First-principles data

## ScMnPt$_2$ [#123], (001)-plane biaxial strain: -3.6%, cell clamped out of plane
PBEsol+DMFT results
calculated E$_{gap}$: 0.0 eV

## FeIr$_3$ [#221], uniaxial strain ε = +0.75% along [110]
OFR2 results
calculated E$_{gap}$: 0.0 eV

## Sr2SiCN4 [C2/m], -2.4% biaxial strain in the (001) plane
GGA-PBEsol results
calculated E$_{gap}$: 1.2 eV

## In$_2$TiSe$_3$ [#11]
HSE results
calculated E$_{gap}$: 0.0 eV